Computed values

| compound | symmetry | case | theory | remark | result |
|---|---|---|---|---|---|
| LaAuIn₃ | I4mm | - | vdW-DF3-opt1 | - | N(E) within ~0.4 eV of EF 0.332 states/eV per atom |
| TiRh₄Cd₂Al | P4/mmm | - | PET-MAD-S 1.6 (machine-learned potential) | - | formation energy -0.60 eV per atom |
| Nb3Sb | Pm-3n | - | SevenNet-0 (machine-learned potential) | - | formation energy -0.23 eV per atom |
| HfSnTe₄ | P3m1 | m/n superlattice, m = 2, n = 2 | GGA-PBEsol | - | formation energy -0.44 eV per atom |
| MoAs2 | Cmc21 | - | r²SCAN | - | N(E) within ~0.4 eV of EF 0.230 states/eV per atom |
| PbSiGe₆C₂ | Imm2 | m/n superlattice, m = 1, n = 1 | GGA-PBEsol | - | calculated energy gap 0.00 eV |
| Hf₂O | P3̄m1 | - | GGA-PBEsol | - | calculated energy gap 0.00 eV |
| CdHgSe₂ | P4̄m2 | m/n superlattice, m = 2, n = 2 | HSE | - | calculated energy gap 0.31 eV |
| MgHf₂In | P4/mmm | - | r²SCAN | - | formation energy -0.10 eV per atom |
| V₂CoIrNi₂Si₆ | Pm | m/n superlattice, m = 1, n = 1 | r²SCAN | doubtful: the gap is so narrow that the bands may be inverted | mh* (harmonic average over directions) 1.518 mₑ |
| HfRuGe | Pnma | - | HSE | - | N(E) within ~0.4 eV of EF 0.177 states/eV per atom |
| Cu₆InSn | P4/nmm | m/n superlattice, m = 2, n = 2 | PET-OMAD-S (machine-learned potential) | - | formation energy 0.01 eV per atom |
| NbSeS | P3m1 | m/n superlattice, m = 4, n = 4 | GFN1-xTB (tight binding) | - | N(E) within ~0.4 eV of EF 0.956 states/eV per atom |
| WV₂Re₂Al | Imm2 | m/n superlattice, m = 1, n = 1 | HISS+SOC | - | N(E) within ~0.4 eV of EF 0.383 states/eV per atom |
| ZrNi₂Si₂ | I4/mmm | - | GGA-PBEsol | - | N(E) within ~0.4 eV of EF 0.598 states/eV per atom |
| Fe2TiSi | Fm-3m | - | RPA@r2SCAN | - | formation energy -0.58 eV per atom |